Computed values

1. a 4-atom Pd cluster on Si(111), with one CH3 on each top Si atom, lowest form found, unreacted with the surface: r²SCAN+rVV10 (remark: this method missed its lab check; an atom lies within the surface; the lowest form lies wholly beneath the top layer; this method wrongly makes the bulk metal magnetic; the flat form isn't level) energy per atom relative to the bulk metal 0.58 eV